First-principles data

- GaAl2BAs4 (space group No. 156), lattice fixed to that of GaAl2BP4: revTPSS computed smallest direct gap 0.366 eV
- MnSnF6 (space group R-3): HSE06 (remark: not the ground state) computed band gap 3.8 eV
- Ca2MgTe3 (space group No. 164): evGW0@PBEsol computed band gap 2.9 eV
- HgZn3STe3 (space group No. 156), under biaxial strain of +0.8% in the (10-10) plane: GAM energy relative to the unstrained cell 0.487 meV/atom, mean in-plane stress, positive in tension 0.426 GPa